DFT results

MACE-MPA-0 (machine-learned potential) gives AuGeHf4N2 (#187) a ΔH_f of -1.13 eV atom⁻¹.
r²SCAN+SOC predicts that Bi3La4Te (#139) (remark: doubtful: it includes the strain energy of another functional's geometry) has a ΔH_f of -1.45 eV atom⁻¹.
DFT (PBEsol) gives AlN7Sc6 (#166) a ΔH_f of -1.94 eV atom⁻¹.
r2SCAN meta-GGA gives Hg7Mg2S6Se4Zn (#5) a ΔH_f of -0.52 eV atom⁻¹.
DFT-LDA gives HfRh3Zr2 (#71) (remark: doubtful: it includes the strain energy of another functional's geometry) a ΔH_f of -0.86 eV atom⁻¹.
DFT (PBEsol) gives AlCu4Zr (#216) a ΔH_f of -0.21 eV atom⁻¹.
r2SCAN meta-GGA gives GaRu4SiV2 (#131) a ΔH_f of -0.54 eV atom⁻¹.
r²SCAN+rVV10+SOC gives RhPt4 (R-3m) (remark: doubtful: it includes the strain energy of another functional's geometry) a ΔH_f of 0.00 eV atom⁻¹.
DFT-LDA gives Ti4ZnGa11 (P4mm) a ΔH_f of -0.44 eV atom⁻¹.
r2SCAN meta-GGA predicts that As3Ba2La4N2 (#139) has a ΔH_f of -1.48 eV atom⁻¹.
HSE06 hybrid DFT gives Al2Bi8InPbSr4 (#25) (remark: doubtful: it includes the strain energy of another functional's geometry) a ΔH_f of -0.39 eV atom⁻¹.
DFT (PBEsol) gives marrite (AgAsPbS3) a ΔH_f of -0.27 eV atom⁻¹.
r²SCAN+SOC gives AgF2 (I4/mcm) a ΔH_f of -1.31 eV atom⁻¹. Experimentally, AgF2 (Pbca) has a formation enthalpy of -87.3 kcal/mol (298 K).
MS-B86bl predicts that MgN5Zr4 (#87) (remark: doubtful: it includes the strain energy of another functional's geometry) has a ΔH_f of -1.55 eV atom⁻¹.
OFR2 predicts that Al2SnZn3Zr2 (#22) (remark: doubtful: it includes the strain energy of another functional's geometry) has a ΔH_f of -0.41 eV atom⁻¹.
r²SCAN+rVV10 gives NbO5V (#31) (remark: doubtful: it includes the strain energy of another functional's geometry) a ΔH_f of -2.71 eV atom⁻¹.
HSE06 hybrid DFT gives Mo2V (#63) (remark: doubtful: it includes the strain energy of another functional's geometry) a ΔH_f of -0.14 eV atom⁻¹.
optB86b-vdW gives Al2O4Sr (#40) (remark: doubtful: it includes the strain energy of another functional's geometry) a ΔH_f of -3.27 eV atom⁻¹. Experimentally, Al2O4Sr (P21) has a formation enthalpy of -2338.9 kJ/mol (298 K).
DFT (PBEsol) gives FeGeHf (#129) a ΔH_f of -0.60 eV atom⁻¹.
r2SCAN meta-GGA predicts that CaCuNa2S4Y (#111) has a ΔH_f of -1.41 eV atom⁻¹.
rVV10 gives a free-standing 2D crystal of CNiO5 (#1) (1 layer) (remark: doubtful: the run may have ended in a false, metastable or unconverged electronic or spin state) a ΔH_f of -0.76 eV atom⁻¹.
DFT (PBEsol) predicts that AuAg2S2 (I4/mmm) has a ΔH_f of -0.03 eV atom⁻¹.
r²SCAN+rVV10 gives cubic Ba2CaO6W a ΔH_f of -3.14 eV atom⁻¹.
r2SCAN meta-GGA predicts that InLa4Rh (#15) has a ΔH_f of -0.51 eV atom⁻¹.
DFT (PBEsol) gives AlAs4GaIn2O2Rb4 (#1) a ΔH_f of -0.87 eV atom⁻¹.
r²SCAN+D3(BJ)-ATM predicts that Ti2Rh (I4/mmm) has a ΔH_f of -0.68 eV atom⁻¹.
HSE06 hybrid DFT gives Fe6GaMn (#187) (remark: doubtful) a ΔH_f of 0.03 eV atom⁻¹.
HSE06 hybrid DFT gives Cu7In6 (R-3m) (remark: doubtful: it includes the strain energy of another functional's geometry) a ΔH_f of 0.00 eV atom⁻¹.
DFT (PBEsol) gives Si3Te4 (#12) a ΔH_f of 0.07 eV atom⁻¹.
r²SCAN+rVV10 gives BiNiSn6 (#12) a ΔH_f of 0.07 eV atom⁻¹.
DFT (PBEsol) gives C4NTi5 (#71) a ΔH_f of -1.13 eV atom⁻¹.
PET-MAD-S 1.6 (machine-learned potential) gives MgScZr2 (#99) a ΔH_f of 0.01 eV atom⁻¹.